Computed values

amorphous HfO2 network, one Ar atom, passing through a ring of 5 Hf and 5 O at one periodic cell's bottleneck, centred 1.59 Å from the nearest atom of the undisturbed structure, closest contact 2.48 Å between Ar of the gas and O of the glass by rev-vdW-DF2 on r2SCAN+rVV10 geometries (remark: not checked against measurements; a learned potential made the glass; bonds of the glass change; a lower path may be missing) → activation energy for permeation, from the gas phase to the top of the easiest path through the glass 5.42 eV, activation energy for diffusion, from the most stable site to the top of the easiest path through the glass 3.07 eV
melt-quenched amorphous InGaZnO4 (quench rate 3 K/ps), Zn atom (bonded to 4 O; 3.92 Å from the defect) at an O vacancy (charge 0; the missing O was bonded to 1 In, 1 Ga and 2 Zn; nearest metals Ga at 1.7 Å, Zn at 1.7 Å, In at 2.6 Å, Zn at 2.8 Å and Ga at 3.7 Å) by LAK on r2SCAN geometries (remark: such values missed their lab check; a learned potential made the glass) → ⁶⁷Zn C_Q 23.0 MHz
surface reaction BCl3_ads → BCl2_ads + Cl_ads on single-crystal Mo(110) by r2SCAN+rVV10//rev-vdW-DF2 (remark: not checked against measurements) → surface reaction energy ΔE, each adsorbate in its own cell -1.07 eV
SiCl4 on Ir(111) by detailed balance with unit sticking on r2SCAN+rVV10//rev-vdW-DF2 (remark: the same calculation in rev-vdW-DF2 missed its lab check on binding energies) → log10 of the desorption rate constant in s⁻¹ at 200 °C 9.3, log10 of the desorption rate constant in s⁻¹ at 300 °C 10.3, log10 of the desorption rate constant in s⁻¹ at 400 °C 11.0
Si substituting for Co at the Σ3 (112)[1-10] symmetric tilt boundary in fluorite CoSi2, Γ = 1/1.04 nm⁻² (antisite atoms) by r²SCAN (remark: not checked against measurements; the fracture surfaces are metastable) → antisite-induced change in the ideal work of separation, per antisite atom, in the Rice-Wang model (negative if cohesion is weakened), antisite atom at the lowest-energy site on either fracture surface -1.59 eV, ΔW_sep per area (antisite at its most stable site on either fracture surface) -0.25 J m⁻², surface segregation energy of an antisite defect in bulk CoSi2, most stable site on either fracture surface, negative if bound -2.05 eV
a-InGaZnO (In:Ga:Zn = 3:1:2), O atom (of a hydroxyl; neighbours In at 2.11 Å (which has 5 O), In at 2.14 Å (6 O); H at 0.988 Å; 0.99 Å from the defect) at interstitial H (charge +1; as a hydroxyl; nearest metals In at 2.4 Å, In at 2.6 Å, In at 2.8 Å, In at 2.9 Å and In at 3.4 Å) by LAK ΔSCF on r2SCAN geometries (remark: a learned potential made the glass; without the cell's charged background, about 0.2 eV higher per unit of positive charge) → O 1s core-level binding energy shift relative to the O average in the defect-free film 1.23 eV
SiO2 (amorphous, low density), one HCl molecule, passing through a ring of 9 Si and 9 O at one periodic cell's bottleneck, centred 2.44 Å from the nearest atom of the undisturbed structure, closest contact 1.67 Å between H of the gas and O of the glass by rev-vdW-DF2 on r2SCAN+rVV10 geometries (remark: not checked against measurements; the glass is a bond-switching model; the top is approximate, as no saddle converged) → activation energy for permeation, from the gas phase to the top of the easiest path through the glass 0.01 eV, activation energy for diffusion, from the most stable site to the top of the easiest path through the glass 0.38 eV
gaseous CoCp2, name: bis(cyclopentadienyl)cobalt by B2GP-PLYP-D3(BJ)//ωB97X-D3(BJ) (remark: a ground state's spin is unsure) → quartet–doublet electronic energy gap (EQ − ED) 0.55 eV
initially clean Cu(111) after adsorption of 27.3 H atoms per nm², removal of one surface atom as CuH(g), simulation cell with a 0.66 nm² cross-section parallel to the surface by rev-vdW-DF2//r2SCAN+rVV10 (remark: not checked against measurements; a rebuilt layer, which a real surface needn't reach; an upper bound) → ΔE_removal at the most favorable site found, with any ligands drawn from the surface 3.08 eV
reaction Al(Me-amd)(CH3)* → Al(Me-amd)* + CH3* on Al-terminated θ-CuAl2(001), Me-amd: N,N'-dimethylacetamidinate by harmonic transition-state theory on rev-vdW-DF2 (remark: this method missed its lab check on barriers; the barrier may be too low, as DFT didn't follow the whole path) → log10 of the forward rate constant in s⁻¹ at 200 °C 2.6, log10 of the forward rate constant in s⁻¹ at 300 °C 4.9, log10 of the forward rate constant in s⁻¹ at 400 °C 6.6, log10 of the reverse rate coefficient in s⁻¹ per surface site at 300 °C, for unit coverages of the reacting species 7.6
single adatom of Mo on the Co(0001) substrate capped with one pseudomorphic Cu layer by r2SCAN+rVV10 (remark: this method missed its lab check on metal adatoms; the added element's arrangement is assumed) → energy of adsorption from the free atom (negative for stable adsorption) -2.750 eV
two-atom system of uncharged O and Kr in free space, lowest state found, referenced to the free atoms by scalar-relativistic ωB97M-V (remark: not checked against measurements) → pair potential V(r) at r = 0.45 Å 826.2 eV, pair potential V(r) at r = 0.5 Å 613.4 eV, pair potential V(r) at r = 0.6 Å 358.1 eV, pair potential V(r) at r = 0.7 Å 215.1 eV, pair potential V(r) at r = 0.8 Å 127.2 eV, pair potential V(r) at r = 0.9 Å 74.13 eV
bare C54-TiSi2(001), O atom (bonded to H and O) of intact adsorbed H2O2, coverage 0.64 per nm² by r2SCAN ΔSCF on r2SCAN+rVV10 geometries (remark: its lab check passed, but had no case like this; the thin slab distorts; the surface is metastable, as it has a lower form; at best metastable, as a reacted form is lower) → O 1s binding energy (referenced to the Fermi level, calibrated to one measured line) 531.39 eV
bulk ZnF2 (P42/mnm), etch reaction ZnF2(s) + CH3OH(g) → ZnF(OCH3)(g) + HF(g) by HSE06-D3(BJ)//r2SCAN+rVV10 (remark: only r2SCAN+rVV10 has a lab check's verdict) → energy change of the overall reaction per etched atom 2.94 eV
two-atom system of uncharged Mo and Ta in free space, collision: head-on, energy: CM frame, electronic state: lowest found by scalar-relativistic r2SCAN (remark: not checked against measurements; lacks spin-orbit coupling, which matters here) → minimum interatomic separation R_min in a collision at 1 eV 1.680 Å, minimum interatomic separation R_min in a collision at 3 eV 1.626 Å, minimum interatomic separation R_min in a collision at 10 eV 1.512 Å, minimum interatomic separation R_min in a collision at 30 eV 1.357 Å, minimum interatomic separation R_min in a collision at 100 eV 1.143 Å
anatase TiO2 co-doped with 1 Ga and 1 P on Ti sites per 16 formula units, stress-free P1 structure, lowest-energy arrangement identified, parent anatase axes, a ≤ b by r2SCAN+rVV10 (remark: not checked against measurements) → lattice parameter along the a axis 3.724 Å, unit cell parameter b 3.805 Å, lattice parameter c 9.626 Å, volume per f.u. 34.10 Å^3, maximum lattice angle deviation from 90° 0.2 °
gas-phase reaction HfCp2(NH2)2 → HfCp2(NH2) + NH2 by ωB97M(2)//PBE0-D3(BJ) (remark: not checked against measurements) → reaction enthalpy for bond cleavage at 298 K 366.6 kJ mol⁻¹
insertion channel of the gas-phase SiH2 + SiH4 reaction leading to Si2H6 by ωB97M-V//ωB97X-D3(BJ) (remark: this method missed its lab check on activation energies; part of the path wasn't followed, so the barrier may be higher) → ΔH‡(298 K) from separated reactants on the singlet surface -34.7 kJ mol⁻¹
CH3C(C)CH3 adsorbed on NiAl(110) exposing both Al and Ni atoms by RPBE//rev-vdW-DF2 (remark: the same calculation in rev-vdW-DF2 missed its lab check) → formation energy with CH4(g) and H2(g) as reference states 4.75 eV
fluorite-type yttrium dihydride, crystal structure from r2SCAN by GGA-PBEsol → ρ₀λ figure of merit in the constant-mean-free-path approximation 15.1 ×10⁻¹⁶ Ω m²
amorphous Si3N4 with 4.3 NH2 and 4.3 NH per nm², Mo(CO)6 adsorbed on a full inhibitor layer of hexafluoroacetylacetone (enol) (bound by Hhfac + NH2* → C5HO2F6* + NH3; 1.7 per nm²), less one molecule per cell,, 1.16 nm² cell by rev-vdW-DF2//r2SCAN+rVV10 (remark: not checked against measurements; one patch of a glass that a learned potential made; the slab has a lower form) → energy change on adsorption of the intact molecule (negative if bound) -0.56 eV
interstitial F in amorphous In-Ga-Zn oxide (In:Ga:Zn = 1:2:1), charge -1, as a fluoride ion, with F bonded to Ga at 2.16 Å, Zn at 2.17 Å, In at 2.31 Å by r²SCAN (remark: a learned potential made the glass) → largest harmonic vibrational wavenumber with only the defect atoms free to move 283 cm^-1, Bader charge of that F -0.80 e
a-InGaZnO (In:Ga:Zn = 1:3:2), O atom (of a hydroxyl; neighbours Zn at 2.03 Å (which has 5 O), In at 2.11 Å (6 O), Zn at 2.23 Å (6 O); H at 0.967 Å; 0.97 Å from the defect) at interstitial H (charge +1; as a hydroxyl; nearest metals Zn at 2.4 Å, In at 2.4 Å, Zn at 2.5 Å, Zn at 2.7 Å and Zn at 2.7 Å), broadening of 1 eV, energy axis shifted so the ZnO peak matches experiment by LAK with a full core hole on r2SCAN geometries (remark: not checked against measurements; a learned potential made the glass) → peak absorption cross section at the oxygen K edge (1st peak out of 3) 1.24 Mb, peak absorption cross section at the oxygen K edge (2nd peak out of 3) 0.98 Mb, O K-edge NEXAFS cross section at the 3rd of 3 maxima 0.81 Mb
Ir atom occupying an W site in amorphous W36Si14N50, avg. over sites by r²SCAN (remark: not checked against measurements; a learned potential made the glass; the glass settled further at some sites) → substitutional energy with respect to bulk iridium and bulk tungsten 0.22 eV